Computed values

HSE06-D3(BJ)//r²SCAN+rVV10 gives the reaction Al* + 3 F* + Al(CH3)3(g) → Al vacancy + AlF2(CH3)(g) + AlF(CH3)2(g) at a top Al atom (originally bonded to 6 F) on α-AlF3(01-12) at its sixfold site (1.92 nm² cell) (remark: r2SCAN+rVV10 missed its lab check on which materials etch) an energy of the overall reaction per atom removed of 4.89 eV.